Compound & Space group & System & Method & Magnetic moment [Bohr magnetons per atom] \\
\hline
Fr2NaFeCl6 & Fm-3m & (110) surface, 7.3 Å film & DFT-r2SCAN & 0.50 \\
FePd4Pt4 & C2/m & - & DFT-HSE06 & 0.75 \\
MnFeAl2 & Fm-3m & (110) surface, 8.2 Å film & DFT (LDA) & 0.90 \\
ZnMoF6 & C2/m & sheet, 2 layers & HSE03 & 0.25 \\